First-principles data

Crystal  Space group  Case  Theory  Remark  Result
diamond cubic Si  -  complex of substitutional sulfur and an oxygen interstitial (S_Si–O_i), spin state with total moment 1 μB for defect charge +1 and 0 μB for defect charge 0, metastable form of the defect at charge 0  hybrid DFT (HSE06)  such energies were too low in their lab check  vertical emission energy for radiative capture of an electron by the defect in charge state +1 0.09 eV; vertical photoionisation energy for electron release from charge state 0 0.16 eV; vertical emission energy for radiative hole capture at charge state 0 0.98 eV; vertical valence-band-to-defect transition energy, initial charge +1 1.05 eV
(101) face of α-cristobalite (SiO2) bearing 4.9 single silanols (≡Si–OH) per square nanometre  -  reaction O-Ge(OEt)3* + H2O → O-Ge(OH)(OEt)2* + EtOH (co-reactant's ligand exchange; following O-H* + Ge(OEt)4 → O-Ge(OEt)3* + EtOH; the grafted Ge is bonded to one O of the surface), calculated in a cell of 1.63 square nanometers  transition-state theory on HSE06-D3(BJ)//r2SCAN+rVV10 with a CCSD(T) cluster correction  r2SCAN+rVV10 missed its lab check on barriers; a higher saddle may lie on the way  log10 of the reaction rate per free site (s⁻¹) from the gas phase at 1 Torr and 100 °C -4.9; log10 of the reaction rate per free site (s⁻¹) from the gas phase at 1 Torr and 200 °C -3.7; log10 of the reaction rate per free site (s⁻¹) from the gas phase at 1 Torr and 300 °C -3.0; log10 of the reaction rate per free site (s⁻¹) from the gas phase at 1 Torr and 400 °C -2.5; log10 surface reaction rate constant (s⁻¹, from the adsorbed state, 100 °C) -2.7; log10 surface reaction rate constant (s⁻¹, from the adsorbed state, 200 °C) 0.3
SiO2 on GaN(1-100)  -  Si atom (bonded to 3 O at 1.59 to 1.71 Å and 1 N at 1.73 Å; 3.1 Å from the defect's centre; 0.9 Å into the amorphous SiO2 from the interface) at a Ga dangling bond (backed by three N) with added H (charge +2; 0.3 Å into the amorphous SiO2 from the interface) in a stack  hybrid DFT (HSE06)  one small model of the interface; the passivant doesn't stay bonded at the defect; a bond of the stack has broken; the defect has rebonded away from its first site  ground-state Si partial charge from intrinsic atomic orbitals 1.74 e
reaction of IrCl3 with H2O2 to form Ir(OOH)Cl2 and HCl in the gas phase  -  -  CCSD(T)//ωB97X-D3(BJ)  the same calculation in ωB97M-V missed its lab check on activation energies; the saddle lies below the separated products; strong spin-orbit coupling is left out; its basis overbinds saddles with such heavy atoms, so the barrier is probably too low  activation enthalpy at 298 K relative to the separated reactants on the triplet surface -15.0 kJ/mol
monoclinic HfO2  -  complex of sulfur at the oxygen position and yttrium at the hafnium position (S_O–Y_Hf), charge 0, spin 1/2, on the O site with 3 Hf at a mean 2.08 Å, about C1 symmetry, nucleus: Hf with 7 O at 2.06 to 2.27 Å and 1 S at 2.76 Å, 2.76 Å from the atom with the most spin  r2SCAN on HSE06 geometries  this charge is never the stable one  ∫(ρ↑ − ρ↓) dV over the atom's Voronoi cell -0.006 electrons
Al(CH3)3* dissociation to Al(CH3)2* + CH3* on Ru(10-15) with 1.8 acac/nm² preadsorbed  -  1.69 nm² cell, acac: acetylacetonate  rev-vdW-DF2  -  Al-C separation at the saddle point for the dissociating bond 2.69 Å; TS imaginary mode frequency with a frozen slab (absolute value) 96 cm^-1; q_Bader(ads) at the TS 0.65 e; change in forward activation energy on including zero-point energy -0.01 eV
amorphous In-Ga oxide (In:Ga = 1:5)  -  Ga atom (bonded to 4 O; 3.62 Å from the defect) at interstitial H (charge -1; as a hydroxyl; nearest metals Ga at 2.5 Å, Ga at 2.6 Å, Ga at 2.8 Å, Ga at 3.0 Å and Ga at 3.2 Å)  LAK on r2SCAN geometries  such values missed their lab check; a learned potential made the glass; metals trap two of the electrons, and in HSE06 such forms are almost never as stable as charge +1; includes a lasting rearrangement of the glass  ⁷¹Ga quadrupole coupling C_Q (eQV_zz/h) -19.4 MHz
elementary step AlClI3* → AlClI2* + I* on the Al/Cu-terminated θ-CuAl2(101) surface  -  -  optB88-vdW//rev-vdW-DF2  this method puts whole depositions too far uphill  reaction energy with each species adsorbed separately -0.78 eV
V_O + 2 F near the m-HfO2(001)/a-SiO2 interface  -  within monoclinic HfO2, 5.9 Å away from interface no. 1  hybrid DFT (HSE06)  one site in one model; its depth differs with its charge  net spin magnetic moment in charge state +2 0.00 μ_B
ZnO, layered hexagonal, buckling suppressed by constraint, Sn dopant on 2.08% and compensating V_cation on 2.08% of cation sites  -  cell and ions relaxed to zero stress, single Zn46SnO48 SQS cell  DFT (r2SCAN)  the same calculation in HSE06 missed its lab check  theoretical bandgap (counting any defect levels) 1.5 eV
CH3CH2I* → C2H5* + I* on Cp-precovered Ir(111) (1.9 Cp/nm²)  -  1.61 nm² of surface per periodic cell  RPBE//rev-vdW-DF2  the layer has a lower arrangement that the search missed; further bonds break past the saddle; the reactant is unbound in this method, so this means little  transition-state energy relative to the adsorbed reactant 0.47 eV
N_O near the a-HfO2/a-InGaZn4O7 interface  -  layer: amorphous InGaZn4O7, distance from interface 2: 6.5 Å, bonded atoms: 1 Ga + 1 In + 2 Zn  HISS  one site in one model; a metastable level in HSE06; includes a wider rearrangement of the stack; not converged with the cell's size; the same calculation in HSE06 missed its lab check  ε(+1/0) − E_VBM, a-InGaZn4O7 2.36 eV
C  Fd-3m, No. 227  brittle cleavage parallel to the (310) crystallographic plane, each fracture surface keeps part of the same atomic plane  DFT (r2SCAN)  this cut was chosen for its relaxed work, and a flat one may break fewer bonds; on a k-mesh that may miss the band edges  theoretical Eg (rigid opening δ = 1.05 Å) 0.00 eV; theoretical Eg (rigid opening δ = 1.4 Å) 0.04 eV; theoretical Eg (rigid opening δ = 1.9 Å) 0.77 eV; theoretical Eg (rigid opening δ = 2.6 Å) 1.20 eV; theoretical Eg (rigid opening δ = 3.6 Å) 1.33 eV
interstitial hydrogen near the SiO2/Ge(001) heterointerface  -  host a-SiO2, depth from interface 2: 1.0 Å, bonded neighbors: 1 O at q = +1, 1 O at q = -1  DFT (r2SCAN)  one site in one model; the H stays a proton, with its electrons on the stack's own atoms; the same calculation in HSE06 missed its lab check  (+1/0) charge transition level above the Ge VBM 0.19 eV
Si2N2O  Cmc21, No. 36  nickel at the silicon position (Ni_Si), charge +1, spin 5/2, about C1 symmetry, nucleus: Ni with 1 O at 1.75 Å and 3 N at 1.85 to 1.89 Å, part of the defect and with the most spin  DD-PBE0 on HSE06 geometries  transition-metal guests' couplings missed their lab check; the orbital term is left out, and may be large  ⁶¹Ni anisotropic hyperfine interaction constant b (A∥ = a + 2b) -4.11 MHz
amorphous mixed oxide of indium, gallium and zinc in the atomic proportions 3:2:1  -  Ga atom (bonded to 4 O at 1.79 to 1.90 Å), defect-free, melt-quenched sample 7  r2SCAN with semicore states  such values missed their lab check; a learned potential made the glass  ⁷¹Ga quadrupole coupling C_Q (eQV_zz/h) -28.7 MHz
second intermediate of Si–Si bond scission in SiH(SiH3)2–SiH3 (Si cluster model) by aqueous OH⁻  -  no further explicit waters, etchant at 1 mol/L, associative path; at this point: with the bond broken and a new group on the center  ωB97M-V/SMD//B3LYP-D4  -  Si-Si Wiberg bond order (bond to the leaving group) 0.04; intrinsic atomic orbital (IAO) charge on the Si center 0.69 e; leaving-silicon IAO charge -0.27 e; Si-O Wiberg bond order (new bond) 0.76
zinc-blende GaAs  F-43m  Te on As's site next to a vacancy of Ga, charge -1, spin 1/2, about Cs symmetry, nucleus: Te with 3 Ga at 2.63 to 2.65 Å, part of the defect, 3.71 Å from the atom with the most spin  DD-PBE0 on HSE06 geometries  sensitive to the k-mesh  ∫(ρ↑ − ρ↓) dV over the atom's Voronoi cell 0.009 electrons
adsorbate-free bixbyite In2O3(111)  -  etch step *OH + *OH → *O + H2O(g) (H2O forming from OH and a neighbouring OH; once the site has reacted with 2 HCl), computational cell spanning 1.78 nm² in the surface plane  HSE06-D3(BJ)//r2SCAN+rVV10  the initial surface may have a lower form  theoretical initial thin-slab band gap including surface states 2.39 eV; slab valence band maximum (VBM) including surface states, relative to vacuum, before reaction -7.17 eV; vacuum-aligned LUMO level of the starting slab -4.79 eV
3C-SiC  F-43m  Zn on Si's site, 3C polytype, charge -1, spin 1/2, about C3v symmetry, nucleus: C with 3 Si at 1.82 to 1.84 Å and 1 Zn at 2.01 Å, 3.36 Å from the atom with the most spin, mean of 3 alike  r2SCAN on HSE06 geometries  in a test radical the isotropic part was over 25% off the all-electron value  ¹³C isotropic hyperfine parameter a_iso 6.88 MHz; dipolar ¹³C hyperfine coupling constant T (A∥ = a_iso + 2T) 5.25 MHz
amorphous HfO2 between TaN(001) electrodes with 4.8 more O per nm²  -  Hf atom (bonded to 5 O at 2.01 to 2.07 Å; bonded to the added O; 2.8 Å into the amorphous HfO2 from the electrode's outer plane) at O on N's site (0.9 Å outside the electrode's outer plane) in a stack  LAK ΔSCF on r2SCAN geometries  atoms' shifts narrowly missed their lab check; one small model of the interface; the stack has a lower, rebuilt form; without the defect, a final state screened by an electron from the metal, up to 1 eV under the poorly screened one; a final state screened by an electron from the metal, up to 1 eV under the poorly screened one; the frozen core made Hf's shifts 21% too large in test molecules  XPS binding-energy shift of Hf 4f from the same atom's defect-free value -0.22 eV
Br-precovered Mo(321) (7.2 Br per nm²) with adsorbed HBr  -  1.11 nm² of surface per periodic cell  rev-vdW-DF2  this method missed its lab check on clean surfaces  adsorption energy E_ads (negative = bound) -0.29 eV; adsorption energy penalty vs. the clean surface (positive = weaker binding) 0.31 eV
Pt2Si  I4/mmm, No. 139  isolated 0.66 nm thick (101) slab, 6-atomic-layer slab, Pt-terminated on both sides, unrelaxed spacing of 0.82 Å to the subsurface Si layer  RPBE on rescaled r2SCAN geometries  this method missed its lab check on elements' work functions  workfunction ϕ 4.81 eV
non-crystalline Ta2O5 with 4.7 surface OH per nm²  -  reaction O-H* + O-AlMe(OiPr)* → (O)2Al(OiPr)* + CH4 (later ligand exchange; following O-H* + AlMe2(OiPr) → O-AlMe(OiPr)* + CH4; the grafted Al is bonded to one O and one OH of the surface), cell cross-section 1.27 nm² parallel to the surface  r2SCAN+rVV10  one patch of a glass that a learned potential made  R(H-C) in the transition-state geometry, new bond 1.45 Å; R(Al-O) in the transition-state geometry, new bond 1.88 Å; TS bond length of the O–H bond that is cleaved 1.22 Å; TS bond length of the Al–C bond that is cleaved 2.10 Å; lower bound on the magnitude of the imaginary frequency at the transition state 1081 cm^-1